r2SCAN meta-GGA gives an O atom (of a hydroxyl; neighbours Zn at 2.05 Å (which has 4 O), In at 2.16 Å (6 O), In at 2.57 Å (6 O); H at 0.968 Å; 0.97 Å from the defect) at interstitial H (charge +1; as a hydroxyl; nearest metals Zn at 2.4 Å, In at 2.6 Å, In at 2.7 Å, Ga at 2.9 Å and In at 3.4 Å) in low-density amorphous structure of InGaZnO4 at 5.53 grams per cubic centimetre (remark: not checked against measurements; a learned potential made the glass; includes a lasting rearrangement of the glass; without the cell's charged background, about 0.2 eV higher per unit of positive charge; with the core hole its sign may differ) a ΔEB(O 1s, initial state) with respect to the pristine-film O average of 0.54 eV and an initial-state O 1s core-level shift (CLS) from the same atom's binding energy in the pristine structure of 0.79 eV.